{"formula": "Sr4Au2O", "sg": "I4/mmm, tetragonal", "xc": "DFT-r2SCAN", "atomic volume [Å^3/atom]": 29}
{"formula": "UBiSb", "sg": "P4/nmm, tetragonal", "xc": "r2SCAN+rVV10", "atomic volume [Å^3/atom]": 29}
{"formula": "Ta2Nb5", "sg": "C2/m, monoclinic", "xc": "DFT-r2SCAN", "atomic volume [Å^3/atom]": 18}
{"formula": "La2GaSn", "sg": "Amm2", "xc": "DFT-r2SCAN", "atomic volume [Å^3/atom]": 30}